## NbTi2O6 in P-31m, trigonal
MACE-MPA-0 (machine-learned potential) results
arithmetic mean of the Voigt and Reuss shear moduli: 84.00 GPa
Young's modulus (Voigt–Reuss–Hill average): 220.3 GPa
elastic tensor component C11: 313.7 GPa
elastic tensor component C12: 147.2 GPa
elastic tensor component C13: 142.0 GPa
elastic tensor component C33: 267.2 GPa

## In6P3AsSb2 in P3m1
r2SCANh results
remark: doubtful: the run may have ended in a false, metastable or unconverged electronic or spin state
calculated electronic band gap: 0.22 eV